DFT results

Crystal & Symmetry & Case & observed & Method & Remark & Result \\
\hline
trigonal InBN2 & P-3m1, #164 & - & - & rVV10 & without LO-TO splitting & highest optical phonon frequency at Γ 1048 1/cm \\
3C-SiC & - & biaxially strained by +0.5% in the (001) plane & unstrained SiC (3C, F-43m): band gap 2.39 eV & GW (G0W0@PBE) & - & calculated electronic band gap 2.14 eV \\
orthorhombic HfNiSi2 & Pmn21, #31 & biaxially strained by +0.75% in the (001) plane & - & DFT (r2SCAN) & - & DOS near E_F (about ±0.2 eV) 0.272 states/eV per atom \\
Au5Sb & R32 & - & - & LAK & - & calculated electronic band gap 0.00 eV \\